Calculated properties

- Ba3Mg4Zn4 [I-42m], La substituting for Ba, 1 in 9: r²SCAN a-axis lattice constant 8.616 Å, c lattice constant 8.501 Å, ⟨d⟩ from the doped site to its 8 NNs 3.362 Å, relative change in volume per atom -1.836 %
- Sn5Ge5Si2 [Pm], Bi substituting for Ge (next to 1 Ge and 3 Sn), 1 in 10: r²SCAN a-axis lattice constant 7.454 Å, unit cell dimension b 4.315 Å, c lattice constant 10.51 Å, ⟨d⟩ from the doped site to its 4 NNs 2.861 Å, relative change in volume per atom 3.468 %
- MoPt2-type WPt$_{2}$, Ca$_\text{Pt}$ defect, 10% Ca: r²SCAN a-axis lattice constant 2.803 Å, unit cell dimension b 4.019 Å, c lattice constant 8.409 Å, ⟨d⟩ from the doped site to its 12 NNs 2.899 Å, relative change in volume per atom 4.127 %
- HfTa2Te6 [C2/m]: r2SCAN+D3(BJ) a-axis lattice constant 15.02 Å, unit cell dimension b 3.765 Å, c lattice constant 9.507 Å, volumetric mass density 8.605 g cm⁻³, mean nearest-neighbor separation 2.794 Å, β angle of the conventional unit cell 110.4 deg
- Z-phase NbCrN, W$_\text{Cr}$ defect, 1 in 8: r²SCAN a-axis lattice constant 3.019 Å, c lattice constant 7.425 Å, average nearest-neighbor distance at the doped site 2.136 Å, relative change in volume per atom 1.615 %
- MgAgSb [I$\bar{4}$c2], Au$_\text{Ag}$ defect (9-fold site), 1 in 8: r²SCAN a-axis lattice constant 9.175 Å, c lattice constant 12.76 Å, ⟨d⟩ from the doped site to its 9 NNs 2.861 Å, relative change in volume per atom -0.204 %
- In$_{5}$GaP$_{5}$As [Cm], Si$_\text{In}$ defect (site 1 of 5), 1 in 15: r²SCAN a-axis lattice constant 15.26 Å, unit cell dimension b 4.139 Å, c lattice constant 9.812 Å, ⟨d⟩ from the doped site to its 4 NNs 2.305 Å, relative change in volume per atom -1.211 %
- beta-CoAl, vanadium incorporated on the aluminum sublattice, 1 in 16: r²SCAN a-axis lattice constant 2.826 Å, ⟨d⟩ from the doped site to its 8 NNs 2.418 Å, relative change in volume per atom 0.283 %
- Pt2SSe2Te [P21]: r2SCAN+rVV10 a-axis lattice constant 5.686 Å, unit cell dimension b 8.542 Å, c lattice constant 5.877 Å, volumetric mass density 8.235 g cm⁻³, mean nearest-neighbor separation 2.385 Å, β angle of the conventional unit cell 90.79 deg
- Ir3Cu [P4/mmm], Rh substituting for Ir (next to 12 Ir), 4.17% Rh: r²SCAN a-axis lattice constant 2.715 Å, c lattice constant 7.378 Å, ⟨d⟩ from the doped site to its 12 NNs 2.691 Å, relative change in volume per atom -0.119 %
- ZrNiAl-type ScRuSi, Bi$_\text{Si}$ defect (9-fold site), 1 in 9: r²SCAN a-axis lattice constant 6.926 Å, c lattice constant 3.437 Å, ⟨d⟩ from the doped site to its 9 NNs 2.812 Å, relative change in volume per atom 3.331 %
- h-GaTe, Be$_\text{Ga}$ defect, 25% Be: r2SCAN+D3(BJ) a-axis lattice constant 4.029 Å, c lattice constant 16.25 Å, ⟨d⟩ from the doped site to its 4 NNs 2.397 Å, relative change in volume per atom -6.330 %